| Formula | Symmetry | Case | Method | Result |
|---|---|---|---|---|
| Mg2SSe | P-4m2, No. 115 | neutral sulfur interstitial, calculated in a cell of 32 atoms | HSE06@PBE | calculated largest energy gap near the Fermi level 3.356 eV; calculated HOMO-LUMO gap 3.356 eV |
| α-TiNBr | Pmmn | sheet, 1 layer | HSE | conduction band minimum below the vacuum level 5.31 eV |